Computed values

A Ca substitutional on Hf adjacent to a vacancy on the O sublattice in monoclinic hafnium(IV) oxide was studied in r2SCAN (remark: the host may rearrange around Ca_Hf–v_O(+2); a lower state of Ca_Hf–v_O(+2) may be missing; the host may rearrange around Ca_Hf(0)), where its binding energy (positive if they attract) (Ca_Hf(0) + v_O(+2) → Ca_Hf–v_O(+2)) equals 0.87 eV. A Mn substitutional on Ga adjacent to a S substitutional on N in wurtzite gallium mononitride [P6_3mc, #186] was studied in HSE06, where its binding energy (positive if they attract) (Mn_Ga(+1) + S_N(+1) → Mn_Ga–S_N(+2)) equals -0.25 eV, its binding energy (positive if they attract) (Mn_Ga(0) + S_N(+1) → Mn_Ga–S_N(+1)) equals 0.31 eV and its binding energy (positive if they attract) (Mn_Ga(-1) + S_N(+1) → Mn_Ga–S_N(0)) equals 0.71 eV. Within HSE06, a Hf substitutional on Y adjacent to a N substitutional on O in bixbyite yttrium sesquioxide is found to have a binding energy (positive if they attract) (Fermi level at mid-gap) of 0.71 eV, a binding energy (positive if they attract) (Fermi level at the conduction band's bottom) of 0.25 eV and a binding energy (positive if they attract) (between neutral defects) of 3.46 eV. A C substitutional on O adjacent to a Hf substitutional on Si in quartz (silicon(IV) oxide) [P3_221, #154] was studied in HSE06, where its binding energy (positive if they attract) (Fermi level at mid-gap) equals -0.50 eV and its binding energy (positive if they attract) (between neutral defects) equals -0.50 eV. Within HSE06, a C-on-Si antisite defect adjacent to a F interstitial defect in 4H-carborundum (remark: the host may rearrange around C_Si–F_i(+1); C_Si–F_i can rearrange into a lower defect) is found to have a binding energy (positive if they attract) (C_Si(0) + F_i(+1) → C_Si–F_i(+1)) of 1.20 eV. Within HSE06, a Sc substitutional on Hf adjacent to a vacancy on the O sublattice in ordered Hf0.5Zr0.5O2 [Pc, #7] (modeled as an ordered alloy) is found to have a binding energy (positive if they attract) (Fermi level at mid-gap) of 0.77 eV, a binding energy (positive if they attract) (Fermi level at the conduction band's bottom) of -0.28 eV and a binding energy (positive if they attract) (between neutral defects) of 3.57 eV. Within HSE06, a Mo substitutional on In adjacent to a F interstitial defect in bixbyite diindium trioxide (remark: F_i can rearrange into a lower defect) is found to have a binding energy (positive if they attract) (Mo_In(+2) + F_i(-1) → Mo_In–F_i(+1)) of 0.96 eV and a binding energy (positive if they attract) (Mo_In(+1) + F_i(-1) → Mo_In–F_i(0)) of 0.71 eV. Within HSE06, a N substitutional on O adjacent to a N substitutional on O in corundum (aluminum(III) oxide) (remark: the host may rearrange around N_O–N_O(+3)) is found to have a binding energy (positive if they attract) (N_O(+1) + N_O(+2) → N_O–N_O(+3)) of 2.71 eV. A Si substitutional on Zr adjacent to a F interstitial defect in monoclinic zirconium(IV) oxide was studied in r2SCAN (remark: some electrons of Si_Zr–F_i(-3) may be the host's own; Si_Zr–F_i can rearrange into a lower defect; some electrons of Si_Zr(-2) may be the host's own; F_i can rearrange into a lower defect), where its binding energy (positive if they attract) (Si_Zr(-2) + F_i(-1) → Si_Zr–F_i(-3)) equals 0.07 eV. A vacancy on the Si sublattice adjacent to an O interstitial defect in beta-trisilicon tetranitride [P6_3/m, #176] was studied in r2SCAN (remark: v_Si–O_i(-4) may not be converged; v_Si–O_i can rearrange into a lower defect; v_Si can rearrange into a lower defect; the host may rearrange around O_i(-2)), where its binding energy (positive if they attract) (v_Si(-2) + O_i(-2) → v_Si–O_i(-4)) equals 0.06 eV. F on O's site next to Ga on Sn's site in α-SnO [P4/nmm] was studied in r2SCAN, where its binding energy (positive if they attract) (F_O(+1) + Ga_Sn(-1) → F_O–Ga_Sn(0)) equals 0.44 eV. Within r2SCAN, a Be substitutional on Al adjacent to a vacancy on the Al sublattice in zincblende aluminium arsenide [F-43m, #216] (remark: the host may rearrange around Be_Al–v_Al(0); Be_Al–v_Al can rearrange into a lower defect; v_Al(+1) can rearrange into a lower defect; v_Al can rearrange into a lower defect) is found to have a binding energy (positive if they attract) (Be_Al(-1) + v_Al(+1) → Be_Al–v_Al(0)) of 0.75 eV. Within HSE06, an Al substitutional on Si adjacent to an Y substitutional on Zr in zircon (ZrSiO4) is found to have a binding energy (positive if they attract) (Fermi level at mid-gap) of -0.43 eV, a binding energy (positive if they attract) (Fermi level at the host's own trapped electron's level) of -0.43 eV and a binding energy (positive if they attract) (between neutral defects) of 0.24 eV. A N substitutional on O adjacent to a Zr substitutional on Ga in beta-gallium sesquioxide [C2/m, #12] was studied in HSE06, where its binding energy (positive if they attract) (N_O(+1) + Zr_Ga(+1) → N_O–Zr_Ga(+2)) equals -0.61 eV, its binding energy (positive if they attract) (N_O(0) + Zr_Ga(+1) → N_O–Zr_Ga(+1)) equals -0.38 eV and its binding energy (positive if they attract) (N_O(-1) + Zr_Ga(+1) → N_O–Zr_Ga(0)) equals 0.40 eV. Within HSE06, Si on Ga's site next to a vacancy of In in InGaZnO4 [P2/m] (an ordered alloy) (remark: Si_Ga–v_In(+2) can rearrange into a lower defect; the host may rearrange around Si_Ga–v_In(+2); a lower state of Si_Ga–v_In(+2) may be missing; Si_Ga–v_In can rearrange into a lower defect; the host may rearrange around v_In(0)) is found to have a binding energy (positive if they attract) (Fermi level at the valence band's top) of 0.82 eV. A Ga substitutional on Zn adjacent to an In substitutional on Zn in zincite (zinc monoxide) was studied in PBE0, where its binding energy (positive if they attract) (Ga_Zn(+1) + In_Zn(+1) → Ga_Zn–In_Zn(+2)) equals -0.49 eV. A Be substitutional on Ga adjacent to a H interstitial defect in zincblende gallium monoarsenide [F-43m, #216] was studied in HSE06, where its binding energy (positive if they attract) (Fermi level at the valence band's top) equals 0.69 eV, its binding energy (positive if they attract) (Fermi level at mid-gap) equals 0.69 eV, its binding energy (positive if they attract) (Fermi level at the conduction band's bottom) equals -0.19 eV and its binding energy (positive if they attract) (between neutral defects) equals 2.04 eV. Within HSE06, a C substitutional on B adjacent to a N-on-B antisite defect in h-boron nitride (remark: the host may rearrange around N_B(-1)) is found to have a binding energy (positive if they attract) (C_B(0) + N_B(-1) → C_B–N_B(-1)) of 1.32 eV. Within HSE06, Pt on Si's site next to interstitial Si in diamond cubic Si [Fd-3m] (remark: Pt_Si–Si_i(+1) has rearranged away from the named sites) is found to have a binding energy (positive if they attract) (Fermi level at the valence band's top) of 2.10 eV. Within HSE06, Ti on Hf's site next to interstitial H in HfSiO4 [I41/amd] is found to have a binding energy (positive if they attract) (Ti_Hf(0) + H_i(+1) → Ti_Hf–H_i(+1)) of 0.25 eV, a binding energy (positive if they attract) (Ti_Hf(-1) + H_i(+1) → Ti_Hf–H_i(0)) of 0.71 eV, a binding energy (positive if they attract) (Ti_Hf(-1) + H_i(-1) → Ti_Hf–H_i(-2)) of -0.29 eV and a binding energy (positive if they attract) (Ti_Hf(-2) + H_i(-1) → Ti_Hf–H_i(-3)) of -0.46 eV. Within r2SCAN, a Be substitutional on Al adjacent to a Li substitutional on Al in wurtzite aluminium nitride [P6_3mc, #186] is found to have a binding energy (positive if they attract) (Be_Al(0) + Li_Al(+1) → Be_Al–Li_Al(+1)) of 0.20 eV, a binding energy (positive if they attract) (Be_Al(0) + Li_Al(0) → Be_Al–Li_Al(0)) of 0.34 eV, a binding energy (positive if they attract) (Be_Al(-1) + Li_Al(0) → Be_Al–Li_Al(-1)) of 0.34 eV, a binding energy (positive if they attract) (Be_Al(-1) + Li_Al(-1) → Be_Al–Li_Al(-2)) of -0.18 eV and a binding energy (positive if they attract) (Be_Al(-1) + Li_Al(-2) → Be_Al–Li_Al(-3)) of -1.11 eV. A vacancy of O next to a vacancy of O in α-quartz GeO2 [P3121] was studied in HSE06 (remark: v_O–v_O(+4) may not be converged), where its binding energy (positive if they attract) (v_O(+2) + v_O(+2) → v_O–v_O(+4)) equals 0.07 eV.